Computed values

* PbSnSb2 in R3m, (11-20) surface, 8.3 Å film: PBE electron work function 3.7 eV
* ThNi in Pnma, (100) surface, 6.9 Å film: r²SCAN electron work function 2.6 eV